{"formula": "AgNi", "sg": "R-3m", "xc": "MS2", "Fermi-surface average of vF [10⁵ m/s]": 3.200}
{"formula": "ordered Ta0.5Nb0.5P", "sg": "P-6m2", "case": "+0.75% (0001) biaxial strain", "xc": "revPBE", "Fermi-surface average of vF [10⁵ m/s]": 3.766}
{"formula": "CuEu", "sg": "Pm-3m", "xc": "r2SCAN", "Fermi-surface average of vF [10⁵ m/s]": 3.443, "maximum local spin moment [μ_B]": 6.562}
{"formula": "NZr", "sg": "P6_3/mmc", "case": "+3% (0001) biaxial strain, out-of-plane dimension fixed", "xc": "r2SCAN", "remark": "doubtful", "Fermi-surface average of vF [10⁵ m/s]": 4.547}
{"formula": "Sb2SiZn", "sg": "P4/mmm", "xc": "PBEsol", "Fermi-surface average of vF [10⁵ m/s]": 10.46}
{"formula": "Zn", "sg": "Fm-3m", "xc": "revPBE", "remark": "doubtful", "Fermi-surface average of vF [10⁵ m/s]": 14.39}
{"formula": "AlRh", "sg": "P6_3/mmc", "xc": "PBEsol", "remark": "doubtful", "Fermi-surface average of vF [10⁵ m/s]": 4.686}
{"formula": "GdIn2Lu", "sg": "Fm-3m", "xc": "PBE+U", "Fermi-surface average of vF [10⁵ m/s]": 5.129, "maximum local spin moment [μ_B]": 6.972}
{"formula": "NNb", "sg": "P6_3/mmc", "case": "in the HfN lattice", "xc": "PBEsol", "remark": "doubtful", "Fermi-surface average of vF [10⁵ m/s]": 4.919}
{"formula": "GaInNSb", "sg": "P3m1", "xc": "r2SCAN", "remark": "doubtful", "Fermi-surface average of vF [10⁵ m/s]": 4.349}
{"formula": "ClCu2N", "sg": "C2", "case": "in the Cu2NBr lattice", "xc": "PBEsol", "Fermi-surface average of vF [10⁵ m/s]": 2.206}
{"formula": "CoPdSi2", "sg": "P4mm", "xc": "PBE", "Fermi-surface average of vF [10⁵ m/s]": 3.691}
{"formula": "NiRuSi2", "sg": "P4/mmm", "xc": "r2SCAN", "remark": "doubtful", "Fermi-surface average of vF [10⁵ m/s]": 5.145}
{"formula": "Cu2Ir", "sg": "P-3m1", "case": "-1.5% (0001) biaxial strain", "xc": "SCAN", "remark": "doubtful", "Fermi-surface average of vF [10⁵ m/s]": 4.748}
{"formula": "Ir2TaTi", "sg": "P4/mmm", "xc": "PBEsol", "remark": "doubtful", "Fermi-surface average of vF [10⁵ m/s]": 4.045}
{"formula": "BiIn2", "sg": "P6/mmm", "xc": "LDA", "Fermi-surface average of vF [10⁵ m/s]": 9.206}